compound; system; method; remark; result
non-crystalline In–Ga–Zn oxide with [In]:[Ga]:[Zn] = 2:1:3; "interstitial H (charge -1; with two electrons trapped on metals)"; r²SCAN; "not checked against measurements; a learned potential made the glass; with the core hole its sign may differ; most sites may ionize in a larger cell; some sites aren't minima in HSE06; most sites include a lasting rearrangement of the glass; most sites are probably less stable than at charge +1"; 1σ of ΔEB(O 1s, initial state) over 29 sites, each averaged over O within 4 Å of the defect except hydroxyl O, referenced to those atoms without the defect 0.10 eV
amorphous indium gallium oxide with an atomic In:Ga ratio of 2:1; "O vacancy holding one H (charge -1; with two electrons trapped on metals)"; r²SCAN; "not checked against measurements; a learned potential made the glass; with the core hole its sign may differ; most sites may ionize in a larger cell; some sites aren't minima in HSE06; some sites include a lasting rearrangement of the glass; most sites are probably less stable than at charge +1"; 1σ spread over 23 sites of the initial-state O 1s core-level shift, site-averaged over O atoms within 4 Å of the defect, relative to those atoms without the defect 0.12 eV